Simulation summary

Compound	Case	Method	Remark	Vertical distance from cation layer 1 to cation layer 2, counted from the face where the vacuum level is higher [angstrom]	Vertical distance from cation layer 2 to cation layer 3, counted from the face where the vacuum level is higher [angstrom]	Vertical distance from cation layer 3 to cation layer 4, counted from the face where the vacuum level is higher [angstrom]	Vertical distance from cation layer 4 to cation layer 5, counted from the face where the vacuum level is higher [angstrom]	Vertical distance from cation layer 5 to cation layer 6, counted from the face where the vacuum level is higher [angstrom]	Vertical distance from cation layer 6 to cation layer 7, counted from the face where the vacuum level is higher [angstrom]
free-standing (100) slab of tetragonal (P42/nmc) Hf0.5Zr0.5O2 with 8 cation layers	hkl for a 3.6 × 3.6 × 5.2 Å cell, Hf/Zr planes alternating, +3 O (peroxide) per face per 37 Å²	r²SCAN+rVV10	not checked against measurements; it may have no barrier to the lower form; only metastable	1.652	1.885	1.796	1.768	1.829	1.811